Computed values

Formula & System & Method & Remark & Result \\
\hline
amorphous multicomponent oxide with In, Ga and Zn cations in a mole ratio of 3:2:1 & Ga atom (bonded to 5 O; to 4 O without the defect; 2.32 Å from the defect) at an O vacancy with one H 6.8 Å away (charge +1; as H on metal; the missing O was bonded to 2 In, 1 Ga and 1 Zn; the metals nearest to the vacant site are Zn at 1.9 Å, In at 1.9 Å, Ga at 2.3 Å, In at 2.5 Å and In at 3.4 Å) & LAK on r²SCAN geometries & such values missed their lab check; a learned potential made the glass; includes a lasting rearrangement of the glass & quadrupole coupling C_Q of ⁷¹Ga -24.5 MHz \\
CH$_3$OH_ad on the iridium (211) facet already bearing Cp ligands at a surface density of 1.6 nm⁻² & slab cell with a surface area of 1.82 nm² & RPBE//rev-vdW-DF2 & the same calculation in rev-vdW-DF2 missed its lab check on clean surfaces; the clean surface's cell may differ in width & change in adsorption energy from the clean surface (positive if weaker) 0.20 eV \\
amorphous multicomponent oxide with In, Ga and Zn cations in a mole ratio of 3:1:1 & In atom (bonded to 6 O; 3.11 Å from the defect) at interstitial H (charge -1; as a hydroxyl; nearest metals Ga at 2.5 Å, In at 2.6 Å, In at 2.6 Å, Ga at 2.6 Å and In at 3.1 Å) & HSE06 on r²SCAN geometries & such values missed their lab check, which had only other elements; a learned potential made the glass; metals trap two of the electrons, and in HSE06 such forms are almost never as stable as charge +1 & quadrupole coupling C_Q of ¹¹⁵In 181 MHz \\
gaseous AsHI & name: hydridoiodoarsenic & binary-encounter-Bethe (BEB) theory on Hartree-Fock orbitals with an ωB97M-V threshold & this method missed its lab check & peak total electron-impact ionization cross section 9.88 Å² \\
AlN & complex of a substitutional Ge impurity at the Al site and a substitutional Ca impurity at the Al site, charge -1, spin 1/2, about C1 symmetry, nucleus: Al with 4 N at 1.81 to 1.92 Å, 3.28 Å from the atom with the most spin & PBEsol on HSE06 geometries & this charge is never the stable one & quadrupole coupling eQVzz/h of ²⁷Al -4.75 MHz; net spin on the atom (in its Voronoi cell) 0.012 electrons \\
W on Ga's site with added F near the interface of amorphous HfO2 on amorphous InGaZnO4 & 6.1 Å into the amorphous InGaZnO4 from interface 1 & HSE & one site in one model; includes a wider rearrangement of the stack; an unsure charge correction; not checked against measurements & binding energy (positive if bound) relative to interstitial F 5.0 Å into the amorphous InGaZnO4 (Fermi level at the VBM of amorphous InGaZnO4) 0.17 eV; binding energy (positive if bound) relative to interstitial F 5.0 Å into the amorphous InGaZnO4 (Fermi level at mid-gap of amorphous InGaZnO4) 0.17 eV; binding energy (positive if bound) relative to interstitial F 5.0 Å into the amorphous InGaZnO4 (Fermi level at the CBM of amorphous InGaZnO4) 0.17 eV \\
amorphous InZnO_x (In/Zn = 1/2) & O atom (bonded to 1 In and 2 Zn; to 1 In and 3 Zn without the defect; 3.06 Å from the defect) at an O vacancy holding one H (charge -1; as H on metal; the missing O was bonded to 4 Zn; nearest metals Zn at 1.7 Å, Zn at 1.7 Å, Zn at 1.9 Å, Zn at 2.3 Å and Zn at 3.2 Å) & LAK on r²SCAN geometries & such values missed their lab check; a learned potential made the glass; it may ionize in a larger cell; metals trap two of the electrons, and in HSE06 such forms are almost never as stable as charge +1 & quadrupole coupling C_Q of ¹⁷O 3.68 MHz \\
monoclinic Hf$_{0.5}$Zr$_{0.5}$O$_2$, space group P21/c, with Y on 6.25% and W on 3.12% of cation sites & 0 GPa, Zr$_{15}$Hf$_{14}$Y$_2$WO$_{64}$ quasirandom supercell, single configuration & r²SCAN+rVV10 & not checked against measurements & shortest edge of the pseudocubic cell 5.122 Å; middle edge of the pseudocubic cell 5.219 Å; longest edge of the pseudocubic cell 5.283 Å \\